Computed values

[PET-OMat-S (machine-learned potential)] AlTe, sheet: average in-plane Young's modulus of the sheet = 21.69 N/m